Simulation summary

At the LDA level, a neutral As vacancy in Al2SbAs (P-4m2) (32-atom cell) (remark: doubtful) shows a net spin moment of the cell of 0.245 μB and a largest spin moment on one atom of 0.029 μB.
At the PBEsol level, CdHgZn2Se4 (Pm) shows a shear modulus (Hill average) of 19.94 GPa, a Young's modulus (Hill average) of 53.53 GPa and a highest zone-centre vibration of the computed cell of 210.2 cm⁻¹.
At the PBE level, the CaMg2Bi2(11-20) surface (P-3m1) (4.7 Å film) shows an ionization potential of 4.33 eV.
At the PBE+D4 level, the Al2PAs(11-20) surface (R3m) (7.9 Å film) shows an ionization potential of 5.53 eV.
At the SevenNet-0 (machine-learned potential) level, ScGaO3 (R3c) shows an energy of mixing from Sc2O3 and Ga2O3 in the R-3c structure of 23.47 meV/atom.
According to PBEsol, a Ga substitutional on In in Sc3InN4 (Pmmm) (1 in 4) has a substitution energy of -0.53 eV.
According to revTPSS, the (101) surface of CdIn2Se4 (cadmium indium selenide) (I-42m) (5.3 Å film) has a calculated band gap of 1.53 eV. Experimentally, bulk CdIn2Se4 (α, P-42m) has a band gap of 1.55 eV (indirect, photoconductivity).
According to LDA, the (11-20) surface of CuPt-ordered In2PAs (R3m) (8.4 Å film) (remark: doubtful: it includes the strain energy of another functional's geometry) has a surface energy of 0.70 J/m².
At the rVV10 level, a two-dimensional structure of CdCl2-type cobalt chloride (R-3m) (4 layers) shows a largest spin moment on one atom of 2.507 μB.
At the LDA level, Ga2NAs (R3m) shows a density of states within about 0.4 eV of the Fermi level of 0.145 states/eV per atom.
According to PET-OMAD-S (machine-learned potential), MgZnSe2 (P3m1) has an elastic constant C44 of 14.37 GPa, a Poisson's ratio (Hill average) of 0.350, a longitudinal speed of sound in a polycrystal of 4.259 km/s, a transverse speed of sound in a polycrystal of 2.047 km/s and an elastic Debye temperature of 236.8 K.
According to rSCAN, the Sb4Se3Te3(010) surface (C2/m) (4.2 Å film) has a calculated band gap of 1.61 eV. Experiment gives bulk Sb2Se1.5Te1.5 (alloy) an optical gap of 0.09 eV (optical properties).